rhombohedral CH3NH3GeCl3 (R3m) by derived from G₀W₀@HSE06 → widening of HSE06's gap by G0W0 1.55 eV
cubic Ca3PCl3 (Pm-3m) by derived from G₀W₀@HSE06 → widening of HSE06's gap by G0W0 1.30 eV
monoclinic BiO2 (C2/c) by derived from G₀W₀@HSE06 → widening of HSE06's gap by G0W0 0.50 eV
orthorhombic CsRb2KS4 (Pmm2) by derived from G₀W₀@HSE06 → widening of HSE06's gap by G0W0 1.45 eV
cubic Cs2PbCl6 (Fm-3m) by derived from G₀W₀@HSE06 → widening of HSE06's gap by G0W0 1.40 eV
rhombohedral CsMgH3 (R-3m) by derived from G₀W₀@HSE06 → widening of HSE06's gap by G0W0 1.65 eV
rock-salt MgSe (Fm-3m) by derived from G₀W₀@HSE06 → widening of HSE06's gap by G0W0 1.04 eV
triclinic LaMoO4Br (P-1), start: HSE06 by derived from G₀W₀@HSE06 → widening of HSE06's gap by G0W0 1.61 eV
tetragonal FeCrO4 (I-4), start: HSE06 by derived from spin-polarised G₀W₀@HSE06 → widening of HSE06's gap by G0W0 0.46 eV
trigonal Rb3SeS2 (P31m), start: HSE06 by derived from G₀W₀@HSE06 → widening of HSE06's gap by G0W0 1.55 eV
trigonal LiTlTeCl6 (P312), start: HSE06 by derived from G₀W₀@HSE06 → widening of HSE06's gap by G0W0 1.20 eV
Ta3Cl7 (Cmce), start: HSE06 by derived from G₀W₀@HSE06 → widening of HSE06's gap by G0W0 0.70 eV